the reaction Ir(cyclo[CCHCHCHCH])* → Ir* + cyclo[CCHCHCHCH]* on Si-terminated IrSi(011) (axes b < a < c) precovered with 15.3 Si per nm², 1.57 nm² cell by optB88-vdW//rev-vdW-DF2 (remark: the same calculation in rev-vdW-DF2 missed its lab check on clean surfaces' barriers; an adsorbed state may be short-lived; the saddle has no imaginary mode on a rigid slab; the layer is metastable) → activation barrier from the adsorbed reactant 1.07 eV
gaseous W(C2H4)(CO)5, name: pentacarbonyl(ethylene)tungsten by binary-encounter-Bethe (BEB) theory on G0W0 levels//ωB97X-D3(BJ) (remark: not checked against measurements) → electron-impact ionization rate coefficient (Maxwellian electrons, kT = 2 eV) 1.2e-15 m³/s, electron-impact ionization rate coefficient (Maxwellian electrons, kT = 3 eV) 7.2e-15 m³/s, electron-impact ionization rate coefficient (Maxwellian electrons, kT = 5 eV) 3.8e-14 m³/s, electron-impact ionization rate coefficient (Maxwellian electrons, kT = 10 eV) 1.8e-13 m³/s
cubic lanthanum oxide, N_O, dopant-favourable growth limit, (Δμ_N, Δμ_O) = (-1.03, -4.79) eV with respect to the elements by r2SCAN with HSE06 band edges (remark: not checked against measurements) → formation energy with Fermi level at valence band top (charge +4) -4.53 eV, formation energy with Fermi level at valence band top (charge +2) -1.62 eV, formation energy with Fermi level at valence band top (charge +1) 0.42 eV, formation energy with Fermi level at valence band top (charge 0) 1.80 eV, formation energy with Fermi level at valence band top (charge -1) 4.00 eV, formation energy with Fermi level in mid gap 1.54 eV
clean Mo(110), band of the bend of CH bonded to two C and two Mo (mixed with the C-C stretch of C bonded to three C and Mo; one mode per cell) at the reacting site after the step Pt(MeCp)Me3 → Pt(MeCp)Me2* + Me*, A_cell = 1.1 nm² by DFT-PBEsol (remark: such values missed their lab check in r2SCAN+rVV10; other bonds also changed, which the equation doesn't show; the product may have lower forms) → harmonic wavenumber 752 cm-1
splitting of the germanium model compound Ge(OH)2F-GeH3 at the Ge-Ge bond by the OH⁻ anion in water, 3 added explicit waters, c(etchant) = 1 mol/L, along the associative path by B3LYP-D4/C-PCM (remark: this method missed its lab check; ωB97M-V's barriers for Ge and SiGe are far above those from measured etch rates) → Gibbs energy rise at 25 °C (between the two points that set ωB97M-V's barrier) 107.0 kJ/mol
V_Si near the SiO2/Si(111) interface, depth 4.9 Å in Si (interface 1), site coordinated by 4 Si by HISS (remark: one site in one model; one charge is only metastable; a nearby site is lower; a lower state of another sort isn't counted; the same calculation in HSE06 missed its lab check) → transition level above valence band of Si (+2/+1) -0.15 eV
missing O atom with S added, near the boundary of amorphous HfO2 on amorphous SiO2, within non-crystalline HfO2, 0.3 Å from interface no. 1 by TASK (remark: one site in one model; the glass itself may hold the carrier; the same calculation in HSE06 missed its lab check) → transition level above valence band of amorphous HfO2 (0/-1) 4.89 eV, transition level above valence band of amorphous HfO2 (-1/-2) 5.18 eV
hydroxylated m-HfO2(-111) slab with 2.3 singly coordinated and 2.3 bridge-bonded OH groups per nm² of surface, C atom (bonded to 3 H and N; one of 4 alike) of intact adsorbed SiH2(NMe2)2, adsorbed at a surface density of 0.76 × 10¹⁴ per cm² by r2SCAN ΔSCF on r2SCAN+rVV10 geometries (remark: its lab check passed, but had no case like this; a bond of the surface opens) → core-level C 1s binding energy (from the vacuum level of the adsorbate-free surface, calibrated to one measured line) 290.46 eV
isolated Na adatom on a 1T-PtS2 monolayer by transition-state theory on PBEsol with r2SCAN+rVV10's prefactor (remark: the same calculation in r2SCAN+rVV10 missed its lab check on barriers; only a scale, as the barrier is under 3 kT) → rate per path of hopping in the easiest direction (100 °C) 1.8e+11 s⁻¹, rate per path of hopping in the easiest direction (250 °C) 3.7e+11 s⁻¹, rate per path of hopping in the easiest direction (400 °C) 5.6e+11 s⁻¹
α-cristobalite SiO2(101) with 4.9 single silanols per nm², band of the O-H stretch of weakly hydrogen-bonded OH bonded to Si (the higher in wavenumber of 2 such; one mode per cell) at the reacting site before the step O-SiMe3* + Sn(NMe2)4 → O-Sn(NMe2)3* + SiMe3(NMe2) (earlier: SiMe3(NMe2) binds at O-H and loses NMe2 as HNMe2), 1.6 nm² cell by rev-vdW-DF2 (remark: not checked against measurements) → infrared intensity (per cell, field normal to the surface) 0.7 km/mol
4-atom Pt nanocluster on β-Si3N4(10-10) whose surface holds 4.5 NH2 and 4.5 NH per nm², most stable structure located, not reacted with the substrate by rev-vdW-DF2 (remark: the same calculation in r2SCAN+rVV10 missed its lab check; an atom lies within the surface; may include a change of the surface itself; rests on an intact structure that is metastable against reacting with the surface) → energy to detach one atom as an isolated adatom 1.60 eV
self-trapped holes (a peroxide at charge +2) in amorphous Ga-Zn oxide (Ga:Zn = 1:2), mean over sites at the top of the valence band by DFT-r2SCAN (remark: a learned potential made the glass; not checked against measurements, and a related check on crystals missed) → transition level below conduction band (+2/0) 1.90 eV, transition level above valence band (+2/0) -0.39 eV
the reaction H2* → 2 H* on Si-terminated tetragonal MoSi2(112) precovered with 8.1 Cl per nm², 1.24 nm² cell by harmonic transition-state theory on RPBE//rev-vdW-DF2 (remark: the surface itself rearranges; the layer rearranges into a lower form than its reference; the layer has a lower arrangement that the search missed; counts from the reactant's rearranged layer; may include a further rebuilding of the surface; DFT didn't follow the whole path) → log10 of the forward rate constant in s⁻¹ (200 °C) -2.1, log10 of the forward rate constant in s⁻¹ (300 °C) 0.1, log10 of the forward rate constant in s⁻¹ (400 °C) 1.6
vitreous Si2N2O, reaction Si-N + CH3OH → Si-OCH3 + H-N of one molecule with one Si-N bond, for one 1.74 Å Si–N linkage singled out for a low-lying reaction product, its attacked Si joined to 1 O and 3 N and its outgoing N bridging 3 Si at 115° and 121° to the linkage by r2SCAN+rVV10 (remark: a learned potential made the glass; the attacked bond doesn't fully break) → zero-point correction to the transition-state energy (relative to the free gas and the empty glass) -0.01 eV, zero-point correction to the reaction energy (from the free gas and the empty glass) 0.13 eV
H-covered Si0.5Ge0.5(100) surface (2×1, 1 H on each dimer atom), etch step (*GeH)(*Si)2SiH + H2O2(g) → (*Si)2SiH(OH) + *GeH(OH) (H2O2 breaking the Si-Ge dimer bond), Si site with initial bond lengths Si–H 1.49 Å, Si–Si 2.35 and 2.36 Å, Si–Ge 2.46 Å, cleavage of the 2.46 Å bond, 1.22 nm² surface cell by r2SCAN+rVV10 (remark: one random arrangement of the alloy) → length of the new Si-O bond in the product 1.63 Å, length of the new Ge-O bond in the product 1.83 Å
HfZrO4 (HZO) [Pc], La_Hf-F_O, polar orthorhombic phase, Hf and Zr in alternate (001) planes, charge +1, spin 1/2, on the O site with 1 Hf and 2 Zr at a mean 2.11 Å, about C1 symmetry, nucleus: Zr with 7 O at 2.02 to 2.29 Å, 4.02 Å from the atom with the most spin by r2SCAN on HSE06 geometries (remark: a lower, rearranged state exists; the isotropic part is numerically unsure by about 3 MHz; the isotropic part lacks core polarization; in a test radical the isotropic part was over 25% off the all-electron value) → isotropic ⁹¹Zr hyperfine coupling a -12.6 MHz
amorphous oxide of In and Zn in the atomic ratio 1:3, O atom (bonded to 1 In and 2 Zn at 1.97 to 2.10 Å), melt-quench model no. 5, without defects by DFT-r2SCAN (remark: such values missed their lab check; a learned potential made the glass; the sign means little, as η is near 1) → quadrupole coupling C_Q of ¹⁷O -2.13 MHz, field-gradient asymmetry η 0.99
amorphous indium gallium zinc oxide with an atomic ratio of In:Ga:Zn = 5:1:6, O atom (bonded to 1 In and 3 Zn; 3.18 Å from the defect) at interstitial H (charge -1; as a hydroxyl; nearest metals Zn at 2.5 Å, Zn at 2.6 Å, Ga at 2.7 Å, In at 2.7 Å and In at 2.8 Å) by DFT-r2SCAN (remark: not checked against measurements; a learned potential made the glass; it may ionize in a larger cell; metals trap two of the electrons, and in HSE06 such forms are almost never as stable as charge +1; includes a lasting rearrangement of the glass; without the cell's charged background, about 0.2 eV higher per unit of positive charge; with the core hole its sign may differ) → initial-state O 1s binding-energy shift (relative to its element's mean in the defect-free film) 0.30 eV, initial-state O 1s binding-energy shift (relative to the same atom without the defect) 0.01 eV
diamond (carbon), V_C-As_C, net spin moment: 1 μB for charge 0, 0 μB for charge -1 by DFT-HSE06 (remark: such values missed their lab check) → emission width at 0 K (electron capture at charge 0) 0.23 eV, emission width at 0 K (hole capture at charge -1) 0.22 eV
HF2⁻-induced rupture of the Si–Si bond in the model silicon cluster SiH3-SiH3 in water, microsolvated by 2 extra waters, 1 mol/L etchant, associative route, not the most favorable path found by LC-ωPBE-D3(BJ)/SMD//B3LYP-D4 (remark: this method missed its lab check) → Gibbs energy barrier at 25 °C (largest rise from the reactants or any minimum reached first) 108.4 kJ/mol
silicon dangling bond back-bonded to three oxygen atoms near the interface of SiO2 with Si0.75Ge0.25(110) coherently strained to Si, 4.3 Å into the amorphous SiO2 from interface 2, total charge 0, reaction: Si-F + H2O → Si-OH + HF by r2SCAN + harmonic transition-state theory (remark: one path at one site in one model; only H's modes are counted, with one too many at the saddle; no tunnelling; not checked against measurements) → kinetic isotope effect on the forward rate, hydrogen over deuterium (at 125 °C) 2.6, kinetic isotope effect on the forward rate, hydrogen over deuterium (at 400 °C) 1.7, kinetic isotope effect on the reverse rate, hydrogen over deuterium (at 125 °C) 1.9, kinetic isotope effect on the reverse rate, hydrogen over deuterium (at 400 °C) 1.4
clean Pt(111), surface Pt atom (bonded to 9 Pt, and to Zn of the adsorbate; level with the adsorbate-free surface's top heavy atom; one of 3 alike) beside the adsorbed product of the step ZnEt* → Zn* + Et* (earlier: ZnEt2 dissociates at its bond to Et), adsorbed at a surface density of 0.94 × 10¹⁴ per cm² by PBEsol ΔSCF on r2SCAN+rVV10 geometries (remark: its lab check passed, but had no case like this; the program warned about the relaxation's electronic state; the product may have lower forms) → core-level Pt 4f7/2 binding energy (from the Fermi level, calibrated to one measured line) 70.90 eV, core-level Pt 4f7/2 binding-energy shift (relative to the substrate's own line) -0.16 eV
reaction NiCp(NO)(g) + 1/2 Si2H6(g) → NiSi(s) + 4/5 CpH(g) + CO(g) + 1/10 H2(g) + NH3(g) by ωB97M(2) with measured sublimation enthalpies and rev-vdW-DF2's formation energy of the solid (remark: the same calculation in ωB97M-V missed its lab check) → reaction enthalpy at 298 K -2.89 eV
the third intermediate in the aqueous cleavage of the Si-P bond of SiF3-PH2 (a cluster model of phosphorus-doped silicon) by HF, 3 further explicit waters, etchant at 1 mol/L, associative path; at this point: adduct by ωB97M-V/SMD//B3LYP-D4 → Si-P Wiberg bond order (bond to the leaving group) 0.43, intrinsic atomic orbital charge on the central Si 1.92 e, intrinsic atomic orbital charge on the leaving P 0.23 e, Si-O Wiberg bond order (new bond) 0.45
clean Nb(110), etch step CF4(g) → CF (on 3 Nb) + 3 F (each on 3 Nb) (CF4 breaking its C-F bond), A = 1.23 nm² per surface cell by transition-state theory on RPBE//r2SCAN+rVV10 (remark: not checked against measurements) → log10 of the rate of crossing the barrier in s⁻¹ (from the gas at 1 Torr, per free site, 25 °C) -18.0, log10 of the rate of crossing the barrier in s⁻¹ (from the gas at 1 Torr, per free site, 250 °C) -8.7, log10 of the rate of crossing the barrier in s⁻¹ (from the gas at 1 Torr, per free site, 600 °C) -3.6
H-terminated Si(100)-(2×1) with one H per dimer atom, reaction Si-H* + AlCl3 → Si-Cl* + AlHCl2 (ligand's swap with surface hydrogen), lateral cell size 1.18 nm² by r2SCAN+rVV10 (remark: not checked against measurements) → adsorption energy before reaction (negative if bound) -0.75 eV, reaction energy (from the separated reactants to the separated products) 0.61 eV, reaction energy (from the separated reactants to the adsorbed products, before desorption) -0.22 eV, desorption energy of the gaseous product 0.82 eV
the aqueous cleavage of the Si-O bond of SiH2(SiH3)-OH (a cluster model of silicon) by OH⁻, 3 further explicit waters, etchant at 1 mol/L, associative path by ωB97M-V/SMD//B3LYP-D4 (remark: this method missed its lab check; the change with temperature is unreliable) → Gibbs energy barrier at 80 °C (largest rise from the reactants or any minimum reached first) 52.1 kJ/mol, log10 of the Eyring rate per bond in s⁻¹ (80 °C, 1 mol/L of etchant) 5.2
hydroxylated wurtzite ZnO(0001), with 5.6 bridging OH per nm², surface Zn atom (bonded to 4 O; 1.2 Å below the adsorbate-free surface's top heavy atom; one of 2 alike) beside the adsorbed product of the step O-H* + O-InMe2* → (O)2InMe* + CH4 (earlier: InMe3 binds at O-H and loses Me as CH4), coverage 0.92 per nm² by r2SCAN+rVV10 (remark: the slab has an unscreened polarization field; the product may have lower forms) → shortest bond length Zn-O 1.98 Å, longest bond length Zn-O 2.09 Å
polar orthorhombic (Pca21) ZrO2 with Mg on 3.12% of the cation sites and W on 3.12% of the cation sites, stress-free, one quasi-random Zr30MgWO64 cell, uniform polarization reversal with the polar and spacer layers swapping roles by DFT-PBEsol (remark: the same calculation in r2SCAN+rVV10 missed its lab check; another path to the same state is lower; real films switch at far lower fields) → intrinsic coercive field from the path's steepest slope (forward) 12.0 MV/cm, intrinsic coercive field from the path's steepest slope (backward) 12.3 MV/cm
Mo diffusion along the Σ3(111)[1-10] symmetric tilt GB in bcc W by DFT-r2SCAN (remark: this method missed its lab check) → migration barrier of the pair of substitutional Mo and a vacancy on W sites (along [1-10]) 0.91 eV, migration barrier of the pair of substitutional Mo and a vacancy on W sites (along [11-2]) 0.91 eV, migration barrier of the Mo interstitial or interstitialcy (along [1-10]) 1.56 eV, migration barrier of the Mo interstitial or interstitialcy (along [11-2]) 1.56 eV
reaction SiH* → H* + Si* on Si-terminated Mo3Si(110) precovered with 8.9 C per nm², lateral cell area: 1.35 nm² by r2SCAN+rVV10//rev-vdW-DF2 (remark: not checked against measurements; the surface itself rearranges; the layer rearranges into a higher form than its reference, and a lower one may exist; an adsorbed atom has sunk below the surface; an adsorbed state may be short-lived; may include a further rebuilding of the surface) → reaction energy (each species adsorbed separately) -0.40 eV
4H-silicon carbide, V_Si-Mg_Si, both on k sites of Si, spin moment 0 μB in charge state 0 and 1 μB in charge state -1, metastable in charge state -1 by HISS (remark: the same atoms are lower as another defect; the spin is unsure; may be a broken-symmetry spin state; from an extrapolated curve; such barriers missed their lab check, and real ones can be far lower) → classical capture barrier from the configuration-coordinate curves (hole capture at charge -1) 1.43 eV